Calculated properties

Formula; Symmetry; Functional; Remark; Formation energy per atom [eV atom⁻¹]
Hf1 S8 Sn2 Zr1; C222; vdW-DF-cx; doubtful: it includes the strain energy of another functional's geometry; -0.9